RuCo2NiRh2Al6 (space group Pmm2) by vdW-DF-C09 -> mean density of states in a window of roughly ±0.4 eV centred on EF 0.358 states/eV per atom